Calculated properties

3C-silicon carbide, Pb incorporated on the C sublattice, charge +3, 3 unpaired electrons, no free-carrier scattering, 1e20 defects/cm³, 300 K, relaxation-time approximation by r2SCAN + T-matrix and Boltzmann transport (remark: this method missed its lab check on dopants that give free carriers; the defect's scattering is probably a little low; leaves out scattering by the defect's spin or reorientation) => phonon frequency (below which 50% of the heat is carried) 5.4 THz, phonon mean free path (below which 50% of the heat is carried) 160 nm
Co(CO)3(NO) adsorbed on the mixed cobalt/silicon-terminated (100) face of CoSi already covered with 5.1 CH3 species per square nanometer, 1.17 nm² cell by rev-vdW-DF2 (remark: this method missed its lab check on clean surfaces; the surface itself rearranges; the layer rearranges into a higher form than its reference, and a lower one may exist; an adsorbed state may be short-lived) => adsorption energy (negative if bound) -2.07 eV
monoclinic zirconia [P21/c, No. 14], Au incorporated on the Zr sublattice, charge -1, atom: O with 3 Zr at 2.05 to 2.18 Å, 3.0 Å from the defect by r2SCAN meta-GGA => Bader charge of O (ground state) -1.30 e, change in the Bader charge of O (from the perfect crystal) 0.06 e
hydroxylated w-ZnO(10-10), 3.0 OH_t + 3.0 OH_b + 3.0 H2O per nm², Si atom (in ClH2Si; bonded to 2 H and Cl, and to O of the surface) of the adsorbed product of the step O-H* + SiH2Cl2 → O-SiH2Cl* + HCl, coverage 0.75 per nm² by r2SCAN on r2SCAN+rVV10 geometries (remark: the product may have lower forms) => Bader charge of Si (ground state) 2.84 e, Bader charge of Si (with the core hole, counting its charge) 2.35 e, adsorbate's gain of Bader electrons with the core hole (which overstates the charge transfer) 0.30
zinc- and hafnium-codoped wurtzite Al0.67Sc0.33N, with 4.17% and 4.17% of cation sites occupied, respectively, stress-free, one quasi-random Al28Sc16Hf2Zn2N48 cell, uniform polarization reversal through the layered hexagonal structure by r2SCAN meta-GGA (remark: not checked against measurements) => switching barrier 69.8 meV per formula unit, energy of the reversed state relative to the start, with the dopants left in place 8.0 meV per formula unit, spontaneous polarization (half the charge switched along c) 106.5 μC/cm²
antipolar o-HfO2 (Pbca) with 6.25% Er cation substitution compensated by 1.56% vacancies on the O sublattice, clamped to the polar phase's (001) plane at -2% biaxial strain, in its own lowest orientation, one quasi-random Hf30Er2O63 cell by DFT-LDA (remark: not checked against measurements) => energy relative to the polar Pca21 film -39.4 meV per formula unit
Mg-doped wurtzite BeO with Mg on 25% of cation sites, stress-free, one quasi-random Be36Mg12O48 cell, lowest unconstrained path found for polarization reversal in 48 formula units by r2SCAN meta-GGA (remark: not checked against measurements) => switching barrier 40.1 meV per formula unit
O vacancy with 2 N in place of 2 O beside it near the interface of orthorhombic Hf0.5Zr0.5O2(100) on amorphous SiO2, 0.3 Å into the orthorhombic Hf0.5Zr0.5O2 from interface 1 by r2SCAN meta-GGA (remark: one site in one model; the defect moves or rebonds away from this site; includes a wider rearrangement of the stack; not checked against measurements) => passivation reaction energy (negative if exothermic) exchanging atoms with N2 molecules and O2 molecules (Fermi level at mid-gap of orthorhombic Hf0.5Zr0.5O2) 5.51 eV
AlH(CH3)2Cl* → AlH(CH3)Cl* + CH3* on Al-terminated Ni2Al3(10-11) by harmonic transition-state theory on r2SCAN+rVV10//rev-vdW-DF2 (remark: the same calculation in rev-vdW-DF2 missed its lab check on barriers) => log10 of the forward rate constant in s⁻¹ (200 °C) 9.0, log10 of the forward rate constant in s⁻¹ (300 °C) 9.4, log10 of the forward rate constant in s⁻¹ (400 °C) 9.8, log10 of the backward rate constant in s⁻¹ (300 °C, per site at unit coverages) 5.0
gaseous IrMeF2, name: difluoro(methyl)iridium by binary-encounter-Bethe (BEB) theory on G0W0 levels//ωB97X-D3(BJ) (remark: not checked against measurements) => total electron-impact ionization cross section at 70 eV 11.3 Å², total electron-impact ionization cross section at 100 eV 11.5 Å², total electron-impact ionization cross section at 200 eV 9.73 Å², total electron-impact ionization cross section at 500 eV 6.06 Å², total electron-impact ionization cross section at 1000 eV 3.76 Å²
amorphous oxide with a metal composition of In:Ga:Zn = 1:1:4, O atom (neighbours Zn at 1.88 Å (which has 4 O), Zn at 1.92 Å (4 O), In at 2.27 Å (6 O), Zn at 2.47 Å (4 O); 2.57 Å from the defect) at an O vacancy with one H 2.9 Å away (charge -1; as H on metal; the missing O was bonded to 4 Zn; the metals nearest to the vacant site are Zn at 1.1 Å, Zn at 1.6 Å, Zn at 2.2 Å, Zn at 3.2 Å and Zn at 3.3 Å) by r2SCAN meta-GGA (remark: such values missed their lab check; a learned potential made the glass; metals trap two of the electrons, and in HSE06 such forms are almost never as stable as charge +1; includes a lasting rearrangement of the glass) => quadrupole coupling C_Q of ¹⁷O -1.09 MHz, field-gradient asymmetry η 0.34
a parallel bilayer of CaI2 midway between AbC AbC and AbC BcA stacking, sites lettered from the bottom, anions in capitals by r2SCAN+rVV10 (remark: not checked against measurements) => energy relative to AbC AbC stacking 17.39 meV per unit cell, interlayer spacing between the facing atomic planes 3.625 Å